Simulation summary

Formula & Case & Theory & Remark & Fermi-referenced Ru 3d5/2 XPS binding energy calibrated to a single measured peak [eV] & E$_B$(Ru 3d5/2) − E$_B$(substrate Ru 3d5/2) [eV] \\
\hline
bare Ru(0001) & surface Ru atom (bonded to 9 Ru, and to 2 C of the adsorbate; 0.1 Å above the adsorbate-free surface's top heavy atom) beside the adsorbed product of the step Cu(acac)2 → Cu(acac)* + acac*, coverage 0.99 per nm² & RPBE ΔSCF on r2SCAN+rVV10 geometries & its lab check passed, but had no case like this; the product may have lower forms & 279.73 & -0.27 \\